Calculations on a (100) slab of LaPdSb2 in P4/nmm (9.0 Å film) with HISS+SOC yield a work function of 3.85 eV.